With HSE06, on the structure from r²SCAN, we obtain for barium magnesium fluoride (BaMgF4) (space group Cmc21) a high-frequency dielectric constant (HSE06) of 2.17.